Simulation summary

* conversion of Al(CH3CH(CH2)CH3)3* and TiI4* to Al(CH3CH(CH2)CH3)3I* and TiI3* on aluminum-terminated γ-TiAl(110): harmonic transition-state theory on rev-vdW-DF2 (remark: this method missed its lab check on barriers; the program warned about an electronic state; close to its periodic image, so may depend on the cell's size; only an estimate, as no saddle converged) 300 °C reverse rate constant per site at unit coverages, log10(k/s⁻¹) -0.7
* F–H bond scission in adsorbed HF on Mo(110) with a F precoverage of 10.7 × 10^14 cm⁻², in-plane cell area 1.12 nm²: harmonic transition-state theory on r²SCAN+rVV10//rev-vdW-DF2 (remark: the same calculation in rev-vdW-DF2 missed its lab check on clean surfaces' barriers; the layer rearranges into a higher form than its reference, and a lower one may exist; the layer has a lower arrangement that the search missed) 300 °C reverse rate constant per site at unit coverages, log10(k/s⁻¹) -1.1
* Ta(CH<sub>2</sub>)* → Ta* + CH<sub>2</sub>* step on silicon-terminated TaSi<sub>2</sub>(10-12): harmonic transition-state theory on rev-vdW-DF2 (remark: this method missed its lab check on barriers; the surface itself rearranges; the barrier may be too low, as DFT didn't follow the whole path) 300 °C reverse rate constant per site at unit coverages, log10(k/s⁻¹) 6.8
* dissociation of Mo(NH<sub>3</sub>)F<sub>2</sub>* into MoF<sub>2</sub>* and NH<sub>3</sub>* on Mo/N-terminated β-Mo<sub>2</sub>N(001): harmonic transition-state theory on RPBE//rev-vdW-DF2 (remark: the program warned about an electronic state) 300 °C reverse rate constant per site at unit coverages, log10(k/s⁻¹) 7.5
* the reaction CH2* → CH* + H* on Si-terminated tetragonal MoSi2(112): harmonic transition-state theory on r²SCAN+rVV10//rev-vdW-DF2 (remark: the same calculation in rev-vdW-DF2 missed its lab check on barriers; the surface itself rearranges) 300 °C reverse rate constant per site at unit coverages, log10(k/s⁻¹) 2.9
* reaction Ti(CH3CH(CH3)O)2* → Ti(CH3CH(CH3)O)(CH3C(CH3)O)* + H* on Al-terminated Al3Ti(110): harmonic transition-state theory on r²SCAN+rVV10//rev-vdW-DF2 (remark: the same calculation in rev-vdW-DF2 missed its lab check on barriers; may include the slab's own magnetism; the program warned about an electronic state; the barrier may be too low, as DFT didn't follow the whole path) 300 °C reverse rate constant per site at unit coverages, log10(k/s⁻¹) 10.2
* surface reaction SiCl<sub>2</sub>I(ads) → SiClI(ads) + Cl(ads) on C49-TiSi<sub>2</sub>(021) with Si termination (lattice parameters a < c < b): harmonic transition-state theory on r²SCAN+rVV10//rev-vdW-DF2 (remark: the same calculation in rev-vdW-DF2 missed its lab check on barriers; the barrier may be far too high, as the path may not begin at the reactant's lowest pose) 300 °C reverse rate constant per site at unit coverages, log10(k/s⁻¹) 1.4
* the reaction SiH4* + Cl* → SiH3* + HCl* on Rh(111) precovered with 4.0 Cl per nm², 1.01 nm² cell: harmonic transition-state theory on rev-vdW-DF2 (remark: this method missed its lab check on clean surfaces' barriers; an adsorbed state may be short-lived; the saddle has no imaginary mode on a rigid slab; a lower path, on which other bonds change too, may exist; DFT didn't follow the whole path) 300 °C reverse rate constant per site at unit coverages, log10(k/s⁻¹) 3.8
* reaction H2O* + O* → 2 OH* on Ru(0001) precovered with 11.8 O per nm², in-plane cell area 1.02 nm²: harmonic transition-state theory on optB88-vdW//rev-vdW-DF2 (remark: the same calculation in rev-vdW-DF2 missed its lab check on clean surfaces' barriers) 300 °C reverse rate constant per site at unit coverages, log10(k/s⁻¹) 9.0
* the reaction RuH(PF3)* → RuH* + PF3* on Al-terminated RuAl(100): harmonic transition-state theory on optB88-vdW//rev-vdW-DF2 (remark: the same calculation in rev-vdW-DF2 missed its lab check on barriers; an adsorbate has partly split) 300 °C reverse rate constant per site at unit coverages, log10(k/s⁻¹) -0.7
* surface reaction SiCl<sub>2</sub>I_ads → SiClI_ads + Cl_ads on NiSi(111), Ni/Si termination: harmonic transition-state theory on r²SCAN+rVV10//rev-vdW-DF2 (remark: the same calculation in rev-vdW-DF2 missed its lab check on barriers; the surface itself rearranges; a bond is so stretched that an adsorbate may be little more than its pieces) 300 °C reverse rate constant per site at unit coverages, log10(k/s⁻¹) 1.9
* elementary step AlH(CH<sub>3</sub>)<sub>2</sub>Cl* + ScCl<sub>2</sub>* → Al(CH<sub>3</sub>)<sub>2</sub>Cl* + ScHCl<sub>2</sub>* on Al/Sc-terminated Al<sub>3</sub>Sc(111): harmonic transition-state theory on r²SCAN+rVV10//rev-vdW-DF2 (remark: the same calculation in rev-vdW-DF2 missed its lab check on barriers; the barrier may be too low, as DFT didn't follow the whole path) 300 °C reverse rate constant per site at unit coverages, log10(k/s⁻¹) 12.0
* the reaction Al(CH3CH(CH2)CH3)2(hfac)* → Al(CH3CH(CH2)CH3)2* + hfac* on Al-terminated θ-CuAl2(001), hfac: hexafluoroacetylacetonate: harmonic transition-state theory on RPBE//rev-vdW-DF2 (remark: the surface itself rearranges; DFT didn't follow the whole path) 300 °C reverse rate constant per site at unit coverages, log10(k/s⁻¹) 6.1
* surface reaction CH<sub>3</sub>N(CH<sub>3</sub>)CH<sub>2</sub>C(CH<sub>3</sub>)O_ads → CH<sub>3</sub>CCH<sub>2</sub>N(CH<sub>3</sub>)CH<sub>3</sub>_ads + O_ads on NiAl(110), Al/Ni termination: harmonic transition-state theory on RPBE//rev-vdW-DF2 300 °C reverse rate constant per site at unit coverages, log10(k/s⁻¹) 6.9, log10 of the reactive sticking probability at 300 °C -13.6
* SiH<sub>3</sub>SiH<sub>2</sub>SiH<sub>2</sub>* dissociation to SiH<sub>2</sub>SiH<sub>2</sub>* + SiH<sub>3</sub>* on NbSi<sub>2</sub>(10-12)-Si: harmonic transition-state theory on rev-vdW-DF2 (remark: this method missed its lab check on barriers; an adsorbate has partly split) 300 °C reverse rate constant per site at unit coverages, log10(k/s⁻¹) 3.6
* the reaction Ta(CH3)3Cl2* + Al(CH3)3* → Al(CH3)3Cl* + Ta(CH3)3Cl* on Al-terminated Al3Ta(110): harmonic transition-state theory on RPBE//rev-vdW-DF2 (remark: DFT didn't follow the whole path) 300 °C reverse rate constant per site at unit coverages, log10(k/s⁻¹) -2.3